First-principles data

According to RPBE, the fcc Cu(111) / L12 Al3Lu(111) junction (stack order bottom → top, 16:3 coincidence-lattice match, strained by at most 0.4%, twist angle 30° between consecutive crystals' close-packed rows) (remark: the same calculation in r2SCAN missed its lab check; an idealized interface) has a work of adhesion between lower copper and upper Al3Lu of 1.99 J/m2.
According to ωB97M-V/SMD//B3LYP-D4 with no outer waters, [CeF4(H2O)4](aq) (triangular dodecahedron, spin multiplicity 1) has a HOMO level of -11.974 eV, a LUMO energy level (E_LUMO, potentially a diffuse state) of -1.209 eV, a ΔG_solv (implicit solvent) of -171.0 kJ/mol and a μ of 5.56 D.
According to r²SCAN+rVV10//rev-vdW-DF2, SiH2(CH3)2* → SiH(CH3)2* + H* on Cu(111) (remark: the same calculation in rev-vdW-DF2 missed its lab check) has an activation energy from the adsorbed reactant of 0.03 eV and an energy of the activated complex relative to the reactant in the gas phase of -0.80 eV.
According to r²SCAN ΔSCF on r²SCAN+rVV10 geometries, a Cl atom (bonded to Al; accepting an H bond from O; one of 3 alike) of intact adsorbed AlCl3 on amorphous Al2O3 with 7.2 OH per nm² (coverage 0.90 per nm²) (remark: not checked against measurements; one small patch, and a learned potential made the glass; the surface is metastable, as it has a lower form; a bond of the surface opens) has a Cl 2p3/2 XPS chemical shift referenced to the Cl atom bonded to Al in the free AlCl3 molecule of -2.18 eV, an initial-state component of the Cl 2p3/2 binding energy shift with respect to Cl bound to Al in gaseous AlCl3 of -1.36 eV and a final-state contribution to the Cl 2p3/2 core-level shift relative to Cl bonded to Al in gas-phase AlCl3 of -0.82 eV.
At the scalar-relativistic CCSD(T) level, an isolated pair of neutral B and K atoms (lowest electronic state found, relative to the separate atoms) (remark: not checked against measurements) shows an interatomic potential energy U(r) at r = 2.2 Å of -0.176 eV.
According to r²SCAN ΔSCF, a Zn atom (with a share of the trapped electrons; neighbours O at 2.00, 2.24 and 2.26 Å; H at 1.67 Å; nearest metal Zn at 2.46 Å; 1.67 Å from the defect) at an O vacancy holding one H (charge -1; as H on metal; the missing O was bonded to 1 In and 3 Zn; nearest metals Zn at 1.6 Å, Zn at 1.8 Å, In at 2.0 Å, Zn at 2.2 Å and Zn at 3.1 Å) in amorphous multicomponent oxide with In, Ga and Zn cations in a mole ratio of 5:1:6 (remark: not checked against measurements; a learned potential made the glass; it may ionize in a larger cell; metals trap two of the electrons, and in HSE06 such forms are almost never as stable as charge +1; without the cell's charged background, about 0.2 eV higher per unit of positive charge) has a ΔBE(Zn 2p) relative to the Zn mean in the defect-free film of -0.33 eV.
According to HSE06, interstitial Ti in 4H-SiC [P63mc] (4H polytype, charge +3, spin 1/2, about Cs symmetry, nucleus: Ti with 6 C at 1.96 to 2.42 Å and 6 Si at 2.23 to 2.54 Å, part of the defect and with the most spin) (remark: transition-metal guests' couplings missed their lab check; much of the isotropic part may be the PAW potential's error; the orbital term is left out, and may be large) has a ⁴⁷Ti principal hyperfine coupling constant (smallest in magnitude) of 9.61 MHz, a principal value of A(⁴⁷Ti) with the second-largest magnitude of 20.1 MHz, a principal titanium-47 hyperfine parameter of greatest magnitude of 45.3 MHz and an a_iso^core(⁴⁷Ti) of 39.4 MHz.
According to LC-ωPBE-D3(BJ)/SMD//B3LYP-D4, the hydrolysis of Si(NHSiH3)2(OH)-OSiH3 (a SiON cluster model) at the Si-O bond by liquid water (in neat water with 3 additional explicit waters, associative route) (remark: this method missed its lab check; in ωB97M-V/SMD it lies below a neighboring minimum, so is no barrier from that side) has a G_rel of the 1st TS (Si–O formation with 2-fold H transfer, 25 °C, separated reactants as reference) of 80.9 kJ/mol and a relative Gibbs energy of TS2 (Si-O cleavage and H transfer, 25 °C, separated reactants = 0) of 81.8 kJ/mol.
At the r²SCAN+rVV10 level, ZrO2:Ba (Pca2₁, 6.25% cation-site substitution, 3.12% of O sites vacant for charge balance) (cell and ions relaxed to zero stress, single Zr30Ba2O62 SQS cell) shows an effective CN of Ba of 6.8, an average length of bonds to Ba of 2.612 angstrom, an effective CN of Zr of 6.5, an average length of bonds to Zr of 2.140 angstrom, an effective CN of O of 3.2 and an average length of bonds to O of 2.140 angstrom.
According to HSE06, ZrO2:(Y,F) in the polar Pca2₁ phase, 6.25% cation-site Y and 3.12% anion-site F (cell and ions relaxed to zero stress, single Zr30Y2O62F2 SQS cell) (remark: not checked against measurements) has an average ion-clamped dielectric constant ε_∞ of 4.57.
According to RPBE//rev-vdW-DF2, the reaction CH2NCH2* → CH2N* + CH2* on Si-terminated NiSi2(111) has an activation energy from the adsorbed reactant of 1.20 eV.
According to HSE06-D3//r²SCAN+rVV10, MeSH adsorbed on α-cristobalite SiO2(101) with 4.9 single silanols per nm² (adsorbed without dissociation, 0.61/nm²) (remark: the same calculation in r2SCAN+rVV10 missed its lab check) has a ΔE_ads (negative means binding) of -0.59 eV.
According to LAK ΔSCF on r²SCAN geometries, a W atom (bonded to 1 O at 2.34 Å and 10 W at 2.65 to 3.18 Å; in the electrode's outer plane) in a stack of a-SiO2 between two W(110) contacts (1.8 extra O/nm²) (remark: atoms' shifts narrowly missed their lab check; one small model of the interface; the stack has a lower, rebuilt form) has a W 4f7/2 CEBE (zero at E_F, scale calibrated to one measured line) of 31.06 eV and a W 4f binding energy shift relative to the average peak position in the electrode interior of -0.12 eV.
According to rev-vdW-DF2, O3* → O2* + O* on Ir(211) (remark: this method missed its lab check; a stray imaginary mode, so a lower structure may lie near; it probably has a faster way to split; no saddle, as the path falls straight to the products) has an E_a along the proposed path (from the adsorbed reactant) of 0.00 eV.
At the r2SCAN level, an O atom (bonded to 1 In, 1 Ga and 1 Zn; 2.50 Å from the defect) at an O vacancy (charge 0; the missing O was bonded to 1 In and 2 Ga; nearest metals In at 1.6 Å, Ga at 1.6 Å, Ga at 2.5 Å, Ga at 3.3 Å and Ga at 3.6 Å) in InGaZnO4 in a low-density amorphous state at 4.75 g/cm³ (remark: not checked against measurements; a learned potential made the glass; includes a lasting rearrangement of the glass; with the core hole its sign may differ) shows an initial-state O 1s core-level shift (CLS) from the mean O binding energy in the defect-free film of -0.41 eV and an initial-state oxygen 1s core-electron binding energy minus that of the same atom without the defect of -0.17 eV.
According to harmonic transition-state theory on rev-vdW-DF2, the reaction Ti(CH3CH(CH2)O)(CH3CH(CH3)O)* → Ti(CH3CH(CH3)O)* + CH3CH(CH2)O* on Si/Ti-terminated C54-TiSi2(131) (axes a < b < c) (remark: this method missed its lab check on barriers; the barrier may be too low, as DFT didn't follow the whole path) has a log₁₀ of the forward rate constant k_f (s⁻¹) at 200 °C of -4.2, a log₁₀ of the forward rate constant k_f (s⁻¹) at 300 °C of -1.2, a log₁₀ of the forward rate constant k_f (s⁻¹) at 400 °C of 0.9 and a log₁₀(k_−1/s⁻¹), reverse step, per site with θ = 1 for each reacting adsorbate, T = 300 °C of 6.2.
According to rev-vdW-DF2, Sb on Se's site in free-standing monolayer 2H-MoSe2 has a favoured charge state q for E_F in the middle of the gap of -1 e.
According to PBEsol, Y-doped antipolar orthorhombic Pbca Hf0.5Zr0.5O2 with 6.25% Y on the cation sites and 1.56% charge-compensating O vacancies on the O sites (epitaxial constraint: polar phase (111), biaxial strain +2%, orientation of lowest energy for this phase, 1 SQS, Hf15Zr15Y2O63) (remark: not checked against measurements) has a pseudocubic short-axis length of 5.073 angstrom, a b_pc (a_pc ≤ b_pc ≤ c_pc) of 5.125 angstrom and a longest edge of the pseudocubic cell of 5.280 angstrom.
At the r²SCAN+rVV10 level, one Kr atom in OSG network (SiCOH) of composition Si32C16O48H32 whose bridging units are 25% CH2 (at the diffusion bottleneck of one supercell, ring containing 10 Si, 3 C and 7 O, centred 1.6 Å from the nearest atom of the undistorted network, closest approach Kr···H 2.42 Å) (remark: not checked against measurements; the glass is a bond-switching model) shows a gas permeation barrier, taken as the maximum insertion energy along the easiest path through the glass with respect to the free gas of 1.48 eV, a migration energy E_m (deepest site to the peak of the lowest-barrier path across the glass) of 1.79 eV and a zero-point energy correction to the permeation barrier of 0.02 eV.
According to transition-state theory on r²SCAN+rVV10, the reaction O-H* + HfCpCl3 → O-Hf(C5H5)Cl2* + HCl (HfCpCl3 = trichloro(cyclopentadienyl)hafnium) on β-phase Si3N4(0001) covered by 6.0 OH and 6.0 NH per nm² (10 Pa gas pressure, 1.50 nm² cell) (remark: this method missed its lab check on sticking probabilities; includes a surface proton's move; the slab has a lower form) has an Arrhenius activation energy at 250 °C, relative to the adsorbed state of 1.00 eV, a log10 of the prefactor of the reaction from the adsorbed state in s⁻¹ at 250 °C of 13.1 and a lg(k/s⁻¹) for the reaction starting from the adsorbed state, 250 °C of 3.4.
At the LAK on r²SCAN geometries level, an In atom (bonded to 5 O and 1 H; to 5 O without the defect; 2.22 Å from the defect) at an O vacancy holding one H (charge +1; as H on metal; the missing O was bonded to 1 In, 1 Ga and 2 Zn; nearest metals Zn at 1.9 Å, Ga at 1.9 Å, In at 2.2 Å, Zn at 2.4 Å and In at 3.4 Å) in amorphous multicomponent oxide with In, Ga and Zn cations in a mole ratio of 1:1:2 (remark: such values missed their lab check, which had only other elements; a learned potential made the glass) shows a ¹¹⁵In quadrupole coupling C_Q (eQV_zz/h) of 297 MHz.
According to ωB97M-V/C-PCM//B3LYP-D4, the H3PO4-assisted attack of water on Si(OH)3-OSn(OH)3 (a cluster representing tin silicate) that breaks the Si–O bond in aqueous solution (3 additional explicit water molecules, 1 M etchant, associative mechanism) (remark: this method missed its lab check; includes the metal's uptake of water; the metal may hold too few waters; forms with a further bridge, which can be much lower, were left out) has a free energy of the pre-reaction complex with respect to the isolated reactants at 25 °C of -40.4 kJ/mol, a free energy of the Si–O bond-forming transition state TS1 relative to the isolated reactants at 25 °C of 27.7 kJ/mol, a G_rel of the 1st intermediate (adduct, T = 25 °C, referenced to separated reactants) of 21.8 kJ/mol, a Gibbs energy ΔG of transition state 2 (transfer of hydrogen) relative to the infinitely separated reactants at 25 °C of 17.0 kJ/mol, a Gibbs free energy of the second intermediate (adduct) relative to the separated reactants at 25 °C of 18.3 kJ/mol and a free energy of adduct intermediate IM3 with respect to the isolated reactants at 25 °C of 6.4 kJ/mol.
At the r2SCAN level, a melt-quenched TaN film of about 15 Å thickness between two fcc Rh(111) crystals (minimum energy among 3 small samples, stack listed from the bottom, parallel close-packed rows, electrodes aligned with each other) (remark: a learned potential made the glass) shows an average net charge of the interlayer's tantalum atoms from Bader partitioning of 1.85 e and an average net charge of the interlayer's nitrogen atoms from Bader partitioning of -1.66 e.
According to ωB97M-V/SMD//B3LYP-D4, the first transition state in the aqueous cleavage of the Si-O bond of SiF-O at a corner of the cage Si4O6, whose other corners bear H (a cluster model of SiO2) by HF2⁻ (3 further explicit waters, etchant at 1 mol/L, associative path; at this point: Si-F forms) has a Wiberg bond index (WBI) for the Si-O bond to the departing group of 0.71, an intrinsic atomic orbital partial charge on the central silicon atom of 1.99 e, an IAO partial charge of the leaving oxygen atom of -1.01 e and a Si-F WBO (bond being formed) of 0.08.